Computed values

Calculations on orthorhombic Rb2V2BrCl5 (space group Amm2) with DFT (r2SCAN) (remark: not the ground state; doubtful: the run may have ended in a false, metastable or unconverged electronic or spin state) yield a mean distance from Cl to its 2 nearest neighbours of 2.455 Å.